1. Y3Rh2As2 (R-3m): DFT (PBE) computed bandgap energy 0.00 eV
2. Hf₃GeO₈ (I-42m, no. 121): DFT (r2SCAN) computed bandgap energy 5.22 eV
3. chromium titanium oxide CrTi₂O₅ (P-1, no. 2): r2SCAN+U computed bandgap energy 0.81 eV
4. BeB₃O₅F (P2₁, no. 4): DFT (r2SCAN) computed bandgap energy 8.29 eV